DFT results

dissociation of adsorbed CH3CH2OH into adsorbed CH2CH2OH and H on Ir(111) at an EtCp precoverage of 1.9 nm⁻², slab cell with a surface area of 1.61 nm²; RPBE//rev-vdW-DF2 (remark: it binds differently on the clean surface; the clean surface's cell may differ in width); TS energy shift, covered minus clean surface, gas-referenced 0.37 eV
BaSnO3 (barium stannate) [Pm-3m], (100)-oriented surface, cubic perovskite structure, 16.5 Å slab, relaxed in the 1×1 cell, cut between atomic planes 2.07 Å apart, with Ba and O outermost on one side and Sn and O on the other, on the side cut with Sn and O outermost, for the O atom 2.04 Å below the outermost atom; DFT (r2SCAN) (remark: may depend on the slab's thickness); out-of-plane displacement Δz from the bulk site (positive outward) 0.00 Å; lateral atomic relaxation from the bulk-truncated position 0.00 Å; net Bader charge -1.37 e; closest O-Sn contact 2.023 Å
bare Cu(111), one impact of a neutral 5 eV O atom, incident along the normal, on a line that passes 0.71 Å from Cu at the top and 1.90 Å from Cu at the top, slab at 0 K, depths below the host's highest atom, negative above it; r2SCAN molecular dynamics (remark: the total energy wasn't well conserved; one trajectory, not a mean); kinetic energy of the substrate at t = 40.4 fs 2.32 eV; kinetic energy of the substrate at t = 47.9 fs 1.64 eV; kinetic energy of the substrate at t = 89.8 fs 1.16 eV; kinetic energy of the substrate at t = 133.6 fs 1.71 eV; kinetic energy of the substrate at t = 184.5 fs 2.23 eV; kinetic energy of the substrate at t = 271 fs 2.47 eV
HfSiO4 [I41/amd], Si on Hf's site, net spin 1 μB at charge -1 and 0 μB at charge -2; HISS + one-dimensional multiphonon theory with HSE06 coupling (remark: the repulsion is overstated; such values missed their lab check badly, and real capture can be far faster); electron capture cross section by direct multiphonon emission at 300 K for the defect in charge state -1 9e-20 cm²
reaction Hf(MeCp)(NH3)* → Hf(NH3)* + (MeCp)* on Hf/N-terminated HfN(100); rev-vdW-DF2 (remark: this method puts whole depositions too far uphill); reaction energy relative to isolated adsorbed species, without coadsorbate interactions 0.90 eV
zinc-blende aluminum arsenide [F-43m], aluminum on the arsenic site, spin magnetic moments of 2 and 1 μB in charge states 0 and -1, respectively; HISS (remark: such values missed their lab check); vertical transition energy for radiative electron capture, initial charge state 0 0.67 eV; vertical photoionization energy for electron emission from charge state -1 1.31 eV; photon energy of vertical emission on hole capture at charge -1, if radiative 1.06 eV; E_abs for hole photoemission to the valence band from q = 0 (vertical) 1.70 eV
Ga2O3 in the amorphous state, O atom (bonded to 3 Ga; 2.88 Å from the defect) at interstitial H (charge +1; as a hydroxyl; nearest metals Ga at 2.3 Å, Ga at 2.6 Å, Ga at 2.7 Å, Ga at 2.7 Å and Ga at 2.9 Å); LAK on r2SCAN geometries (remark: such values missed their lab check; a learned potential made the glass); ¹⁷O quadrupolar coupling constant C_Q 5.71 MHz
reaction Rh(CH2CHCHCH2)(Cp)* → Rh(CH2CHCCH2)(Cp)* + H* on Rh(211) precovered with 7.9 O per nm², slab cell with a surface area of 1.78 nm²; optB88-vdW//rev-vdW-DF2 (remark: the same calculation in rev-vdW-DF2 missed its lab check on clean surfaces' barriers; the surface itself rearranges; the layer rearranges into a higher form than its reference, and a lower one may exist); activation energy (Ea) relative to the adsorbed reactant state 1.04 eV; ETS − E(gas-phase reactant) -0.99 eV; TS energy shift, covered minus clean surface, gas-referenced 1.67 eV
the reaction SiHBr* → SiBr* + H* on Mo/Si-terminated tetragonal MoSi2(110); r2SCAN+rVV10//rev-vdW-DF2 (remark: not checked against measurements); reaction energy relative to isolated adsorbed species, without coadsorbate interactions 0.14 eV
monoclinic ZrO2 [P21/c], F on O's site next to F on O's site, charge +1, spin 1/2, on the O site with 3 Zr at a mean 2.09 Å and the O site with 3 Zr at a mean 2.09 Å, about C1 symmetry; PBEsol on HSE06 geometries; total spin population on the F atoms 0.05 electrons; total spin population on the O atoms 0.27 electrons; total spin population on the Zr atoms 0.68 electrons
gas-phase dissociative electron attachment e⁻ + ScCl3(OMe2) → ScCl2(OMe2)⁻ (as loosely held pieces) + Cl; PBE0-D3(BJ)//ωB97X-D3(BJ) (remark: not checked against measurements); thermodynamic threshold energy at 0 K 4.98 eV
wurtzite AlN [P63mc], C on N's site next to Y on Al's site, in its lowest form at each charge; hybrid DFT (HSE06) (remark: the pair may not be bound; not checked against measurements); (1-/0) level relative to the valence band maximum 2.46 eV; shift per unit pressure of the (0/-1) defect level measured from the valence band edge, ET − EV 5 meV/GPa; pressure coefficient of the energy separation from the (0/-1) level up to the CBM 39 meV/GPa
InGaZnO4 in the amorphous state, reaction Zn-O + H2 → Zn-H + H-O of one molecule with one Zn-O bond, at one typical 2.05 Å bond of the attacked ZnO5 unit, leaving-group O attached to 2 In and 2 Zn, its other bonds at 94°, 101° and 118° to this one; r2SCAN on r2SCAN+rVV10 geometries (remark: not checked against measurements; a learned potential made the glass; the search is unsure in glasses with a metal); E(pre-reaction complex) − E(empty glass) − E(free molecule) 1.34 eV
a free-standing (100) film of 6 cation layers cut from β (C2/m) Ga2O3, indexed on a 12.2 × 3.0 × 5.8 Å cell, 2×1 cell, bare, doped with 1 Si for Ga and 1 N for O per 35 Å² cell, dopants in the middle layers; one-shot HSE06 on r2SCAN+rVV10 orbitals and geometries (remark: not checked against measurements); solution energy (taking up α-cristobalite and NH3 and giving off β-Ga2O3 and H2O) 2.155 eV per Si
Al2O3/GaN(0001), added F atom (bonded to 2 Ga at 1.90 to 1.95 Å with an angle of 142°; 0.4 Å into the GaN from the interface at the Ga face (0001) of GaN) at an N vacancy with added F (charge 0; 0.4 Å into the GaN from the interface at the Ga face (0001) of GaN) in a stack; hybrid DFT (HSE06) (remark: one small model of the interface; the glass has partly ordered); q_IAO(F) in the ground state -0.45 e
the reaction CH3OH* → CH2OH* + H* on Ru(10-15) precovered with 2.2 tmm per nm², 1.35 nm² cell, tmm: trimethylenemethane; rev-vdW-DF2 (remark: this method missed its lab check on clean surfaces' barriers; the layer has a lower arrangement that the search missed; the barrier may be far too high, as the path may not begin at the reactant's lowest pose; counts from the reactant's rearranged layer; the top may be too high, as its layer is in a higher form than the reactant's; the search may have missed a lower arrangement of the layer); TS energy shift, covered minus clean surface, gas-referenced 0.44 eV